DFT results

At the r2SCAN+rVV10 level, a C atom (bonded to N and 3 C) of intact adsorbed Ta(NtBu)(NEt2)3 on bare Mo(110) (coverage 0.65 per nm²) shows a length of the C–N bond of 1.49 Å, a C–C bond length of 1.54 Å and a vertical offset Δz from the highest non-H atom of the pre-adsorption surface of 3.2 Å.
According to DFT-PBEsol, an isolated Mg atom adsorbed on the bare (101̄0) facet of wurtzite ZnO (remark: the same calculation in r2SCAN+rVV10 missed its lab check on barriers; the adatom is metastable, as it's lower once it enters or rearranges the surface) has an Ed (hopping, easiest direction) of 0.294 eV and a ΔE_hop, second easiest direction of 1.350 eV.
At the DFT-r2SCAN level, the sulfur–vacancy pair (S_{Ge}–V_{Ge}) in germanium (at the measured lattice, charge 0) (remark: the ground state's spin is unsure) shows a Bader atomic charge at a single Ge site (distance to defect centre: 5.0 Å) of -0.02 e and a Bader atomic charge at a single Ge site (distance to defect centre: 5.9 Å) of -0.01 e.
At the DFT-HSE06 level, the oxygen-hydrogen pair (O_{N}–Hᵢ) in h-boron nitride [P6₃/mmc, no. 194] (at the measured lattice, charge +1, spin 1/2, about Cs symmetry, nucleus: B with 3 N at 1.43 to 1.45 Å, 2.97 Å from the atom with the most spin, mean of 2 alike) (remark: in a test radical the isotropic part was over 25% off the all-electron value) shows a smallest-magnitude principal value of the ¹¹B hyperfine tensor of -2.45 MHz, a boron-11 HFC principal value (second largest in magnitude) of -3.70 MHz, a ¹¹B principal hyperfine component Azz (largest in magnitude) of -5.70 MHz and a core polarisation term of the ¹¹B isotropic HFCC of -0.42 MHz.
At the optB86b-vdW on r2SCAN geometries level, Ptᵢ diffusion in trigonal diniobium nitride [P3̄1m, no. 162] (remark: not checked against measurements; a lower, disordered structure isn't counted) shows a migration barrier within the (001) plane of 0.82 eV, an Em (3D) of 1.94 eV and a transition-state solution energy of Pt, highest saddle, vs. elemental bulk Pt of 6.29 eV.
According to r2SCAN with semicore states, an O atom (bonded to 2 In and 1 Ga at 1.82 to 2.24 Å) in a-InGaO (In:Ga = 1:2) (defect-free, quenched sample 3) (remark: such values missed their lab check; a learned potential made the glass) has a ¹⁷O quadrupolar coupling constant C_Q of 5.44 MHz.
At the TASK on r2SCAN geometries level, Sn-doped AlAs (F-43m, 6.8×10²⁰ cm⁻³, 3.12% of Al sites substituted) (periodic array of neutral dopants, at the undoped r2SCAN lattice, no spin-orbit coupling) (remark: not checked against measurements; dopant states pin the Fermi level, so the carrier count is an estimate) shows a Fermi energy EF above the conduction-band minimum (CBM) of 0.101 eV.
According to DFT-HSE06, Ge-doped m-Hf₀.₇₅Zr₀.₂₅O₂ (P21/c), 3.12 cat% Ge (stress-free, one quasi-random Hf23Zr8GeO64 cell) (remark: not checked against measurements) has an average ion-clamped dielectric constant ε∞ of 4.32.
According to r2SCAN on r2SCAN+rVV10 geometries, a Zn atom (bonded to 2 C) of intact adsorbed ZnEt2 on fluorinated (1̄11) surface of monoclinic HfO₂ with 18.3 F atoms per nm² (coverage 0.76 per nm²) (remark: the surface is metastable, as it has a lower form; a bond of the surface opens) has a net Bader charge of the zinc atom in the ground state of 0.80 e, a Zn Bader charge (core-hole state, incl. hole charge) of 1.35 e and a number of electrons gained by the adsorbate on core-hole formation from Bader analysis, which overestimates the charge transfer of 0.10.
According to r2SCAN+rVV10, 4H-SiC(0001̄) with one H per top C atom, after an uptake of 2.0 HF nm⁻² (0.98 nm² cell) (remark: a rebuilt layer, which a real surface needn't reach; from a provisional projection; on the hexagonally stacked one of this polytype's two terraces) has an initial-state average ICOHP of the back bonds to C left unbroken, for surface Si that gains 1 added F neighbours of -7.27 eV and an avg. ICOHP (Si–C back bonds, intact), after modification, surface Si bound to 1 added F of -7.41 eV.
According to DFT-r2SCAN, a Zn atom (bonded to 4 O; 3.89 Å from the defect) at an O vacancy holding one H (charge +1; as H on metal; the missing O was bonded to 1 Ga and 2 Zn; nearest metals Ga at 1.7 Å, Zn at 1.9 Å, Zn at 3.3 Å, Zn at 3.3 Å and Ga at 3.3 Å) in amorphous Ga-Zn oxide (Ga:Zn = 1:2) (remark: not checked against measurements; a learned potential made the glass; without the cell's charged background, about 0.2 eV higher per unit of positive charge; with the core hole its sign may differ) has a Zn 1s XPS binding energy shift (initial-state approximation) referenced to the mean of all Zn sites in the defect-free film of 0.17 eV and an initial-state Zn 1s core-level shift (CLS) from the same atom's binding energy in the pristine structure of 0.03 eV.
At the r2SCAN+rVV10 level, a single tin adatom at the B-type step edge, with its triangular microfacet, on platinum (111) (remark: the slab's magnetism may be an artefact) shows an adsorption energy difference between the foot of the step and the terrace (step minus terrace, negative if the step is favored) of -0.520 eV.
At the PBEsol on HSE06 geometries level, the hafnium-lithium pair (Hf_{In}–Li_{Zn}) in monoclinic IGZO [P2/m, no. 10] (Ga and Zn ordered in rows, charge +1, spin 1/2, on the In site with 6 O at a mean 2.19 Å, about C1 symmetry, nucleus: In with 6 O at 2.16 to 2.23 Å, 4.63 Å from the atom with the most spin) shows a quadrupolar coupling constant CQ of ¹¹⁵In of 191 MHz and a Voronoi spin population of the atom of 0.000 electrons.
At the HSE06 on r2SCAN geometries level, a Ga atom (neighbours O at 1.95, 1.95, 1.97, 1.97 and 2.08 Å; H at 1.74 Å; nearest metal In at 2.78 Å; 1.74 Å from the defect) at an O vacancy holding one H (charge -1; as H on metal; the missing O was bonded to 2 In and 1 Ga; nearest metals Ga at 1.8 Å, In at 2.0 Å, In at 2.4 Å, In at 3.4 Å and In at 3.5 Å) in amorphous In-Ga oxide (In:Ga = 2:1) (remark: such values missed their lab check; a learned potential made the glass; it may ionize in a larger cell; metals trap two of the electrons, and in HSE06 such forms are almost never as stable as charge +1; includes a lasting rearrangement of the glass) shows a C_Q(⁷¹Ga) of 9.5 MHz and a quadrupolar asymmetry parameter ηQ of 0.76.
According to DFT-r2SCAN, rhombohedral germanium telluride [R3m, no. 160] (polar rhombohedral structure, in biaxial tension in (11-20), equal strains in the plane, free along its normal) has an E_strain at 0.8% biaxial strain of 0.9 meV per atom, an E_strain at 2% biaxial strain of 4.8 meV per atom, an E_strain at 4% biaxial strain of 17.1 meV per atom and an E_strain at 6% biaxial strain of 35.1 meV per atom.
At the DFT-r2SCAN level, the boron-magnesium pair (B_{Si}–Mg_{Si}) in α-quartz silica [P3₂21, no. 154] (charge -1) shows a Bader atomic charge at a single O site (distance to defect centre: 4.0 Å) of -1.61 e, a Bader atomic charge at a single Si site (distance to defect centre: 4.1 Å) of 3.21 e, a Bader atomic charge at a single Si site (distance to defect centre: 4.3 Å) of 3.23 e, a Bader atomic charge at a single Si site (distance to defect centre: 4.4 Å) of 3.21 e, a Bader atomic charge at a single O site (distance to defect centre: 4.5 Å) of -1.62 e and a Bader atomic charge at a single O site (distance to defect centre: 5.0 Å) of -1.62 e.